Simulation summary

HSE06 hybrid DFT run on I2OPb3Se in Cm finished: average nearest-neighbor distance at the 5-coordinate O site = 2.780 Å